Computed values

We ran r2SCAN on interstitial oxygen in amorphous indium gallium zinc oxide (In:Ga:Zn = 3:2:1) (charge 0, as a peroxide ion, with O bonded to In at 2.11 Å, In at 2.34 Å, In at 2.56 Å, and O bonded to In at 2.17 Å, In at 2.26 Å, In at 2.31 Å) (remark: a learned potential made the glass) and found that its d(O–O) is 1.471 angstrom, its ω_max of the defect (harmonic, host fixed) is 914 cm⁻¹ and its mean Bader charge on those oxygen atoms is -0.72 e. We ran r2SCAN on interstitial O in loosely packed, low-density amorphous InGaZnO4 (5.53 g/cm³) (charge 0, as a peroxide ion, with O bonded to Zn at 2.00 Å, In at 2.12 Å, Zn at 2.35 Å, In at 2.64 Å, and O bonded to In at 2.09 Å) (remark: a learned potential made the glass) and found that its d(O–O) is 1.491 angstrom, its ω_max of the defect (harmonic, host fixed) is 875 cm⁻¹ and its mean Bader charge on those oxygen atoms is -0.70 e. We ran r2SCAN on an interstitially incorporated O2 molecule in amorphous gallium-zinc oxide (Ga:Zn molar ratio of 5:1) (charge -1, as a superoxide ion, with O bonded to Ga at 2.09 Å, and O bonded to Ga at 2.20 Å) (remark: a learned potential made the glass) and found that its d(O–O) is 1.323 angstrom, its ω_max of the defect (harmonic, host fixed) is 1179 cm⁻¹ and its mean Bader charge on those oxygen atoms is -0.40 e. We ran r2SCAN on an interstitial O2 molecule in 2:1:1 amorphous In-Ga-Zn oxide (ratio In:Ga:Zn) (charge -2, as a peroxide ion, with O bonded to In at 2.16 Å, In at 2.25 Å, and O bonded to Ga at 2.06 Å, In at 2.10 Å) (remark: a learned potential made the glass) and found that its d(O–O) is 1.461 angstrom, its ω_max of the defect (harmonic, host fixed) is 904 cm⁻¹ and its mean Bader charge on those oxygen atoms is -0.69 e. When an interstitial O2 molecule in amorphous In-Ga-Zn oxide (In:Ga:Zn = 1:3:2) (charge 0, as a triplet O2 molecule, with O bonded to no metal, and O bonded to no metal) is calculated with r2SCAN (remark: a learned potential made the glass), the d(O–O) is 1.208 angstrom, the ω_max of the defect (harmonic, host fixed) is 1560 cm⁻¹ and the mean Bader charge on those oxygen atoms is -0.05 e. We ran r2SCAN on interstitial oxygen in amorphous indium gallium zinc oxide (In:Ga:Zn = 1:4:1) (charge 0, as a peroxide ion, with O bonded to In at 2.19 Å, In at 2.19 Å, and O bonded to Ga at 1.87 Å, In at 2.27 Å) (remark: a learned potential made the glass) and found that its d(O–O) is 1.465 angstrom, its ω_max of the defect (harmonic, host fixed) is 901 cm⁻¹ and its mean Bader charge on those oxygen atoms is -0.70 e. We ran r2SCAN on an interstitial O2 molecule in 10:1:1 amorphous In-Ga-Zn oxide (ratio In:Ga:Zn) (charge -1, as a superoxide ion, with O bonded to In at 2.39 Å, In at 2.56 Å, and O bonded to In at 2.33 Å, In at 2.48 Å) (remark: a learned potential made the glass) and found that its d(O–O) is 1.334 angstrom, its ω_max of the defect (harmonic, host fixed) is 1135 cm⁻¹ and its mean Bader charge on those oxygen atoms is -0.43 e. We ran r2SCAN on an interstitial O2 molecule in 1:1:4 amorphous In-Ga-Zn oxide (ratio In:Ga:Zn) (charge state 0, triplet O2, neither O atom bonded to a metal) (remark: a learned potential made the glass) and found that its d(O–O) is 1.213 angstrom, its ω_max of the defect (harmonic, host fixed) is 1525 cm⁻¹ and its mean Bader charge on those oxygen atoms is -0.07 e. When interstitial oxygen in amorphous indium gallium zinc oxide (In:Ga:Zn = 3:1:2) (charge 0, as a peroxide ion, with O bonded to Zn at 2.02 Å, and O bonded to Zn at 1.93 Å, Ga at 1.98 Å, In at 2.39 Å) is calculated with r2SCAN (remark: a learned potential made the glass), the d(O–O) is 1.491 angstrom, the ω_max of the defect (harmonic, host fixed) is 836 cm⁻¹ and the mean Bader charge on those oxygen atoms is -0.72 e. When an interstitially incorporated O2 molecule in amorphous indium-zinc oxide (In:Zn molar ratio of 1:3) (charge -2, as a peroxide ion, with O bonded to Zn at 1.98 Å, Zn at 2.09 Å, In at 2.58 Å, and O bonded to Zn at 2.16 Å, Zn at 2.27 Å, Zn at 2.41 Å, In at 2.42 Å) is calculated with r2SCAN (remark: a learned potential made the glass), the d(O–O) is 1.507 angstrom, the ω_max of the defect (harmonic, host fixed) is 801 cm⁻¹ and the mean Bader charge on those oxygen atoms is -0.72 e. We ran r2SCAN on interstitial O in amorphous In2O3 (charge 0, as a peroxide ion, with O bonded to In at 2.23 Å, In at 2.31 Å, In at 2.49 Å, and O bonded to In at 2.16 Å, In at 2.43 Å) (remark: a learned potential made the glass) and found that its d(O–O) is 1.504 angstrom, its ω_max of the defect (harmonic, host fixed) is 825 cm⁻¹ and its mean Bader charge on those oxygen atoms is -0.73 e. We ran r2SCAN on a self-trapped hole center in a-Ga2O3 (peroxide configuration, q = +2) (charge +2, as a peroxide ion, with O bonded to Ga at 1.93 Å, Ga at 1.97 Å, and O bonded to Ga at 1.93 Å, Ga at 2.05 Å) (remark: a learned potential made the glass) and found that its d(O–O) is 1.489 angstrom, its ω_max of the defect (harmonic, host fixed) is 861 cm⁻¹ and its mean Bader charge on those oxygen atoms is -0.69 e.